Calculated properties

| Compound | Case | Functional | Result |
|---|---|---|---|
| aqueous [Ru(NO3)2(H2O)4]⁺ | octahedral, doublet, ligand bound by 2 O; ligand, in any protonation state: nitrate | B3LYP-D4/C-PCM with no outer waters | length of the ruthenium–oxygen bond to the ligand 2.003 Å; shortest ruthenium–water bond length 2.047 Å; longest Ru–water bond distance 2.096 Å |
| aqueous-phase [Ru(HO₂)₂(H₂O)₄]+ | octahedral, doublet, ligand bound by 2 O, protonated at O ×2; ligand, in any protonation state: peroxide | B3LYP-D4/C-PCM with no outer waters | length of the ruthenium–oxygen bond to the ligand 1.914 Å; shortest ruthenium–water bond length 2.117 Å; longest Ru–water bond distance 2.155 Å |
| aqueous [Ru(HO2)2(OH)(H2O)3] | octahedral, doublet, ligand bound by 2 O, protonated at O ×2; ligand, in any protonation state: peroxide | B3LYP-D4/C-PCM with no outer waters | length of the ruthenium–oxygen bond to the ligand 1.982 Å; bond length R(Ru–OH) 1.960 Å; shortest ruthenium–water bond length 2.122 Å; longest Ru–water bond distance 2.182 Å |
| aqueous [Ru(NO3)(OH)(H2O)4] | octahedral, singlet, ligand bound by 1 O; ligand, in any protonation state: nitrate | B3LYP-D4/C-PCM with no outer waters | length of the ruthenium–oxygen bond to the ligand 2.115 Å; bond length R(Ru–OH) 2.059 Å; shortest ruthenium–water bond length 2.139 Å; longest Ru–water bond distance 2.149 Å |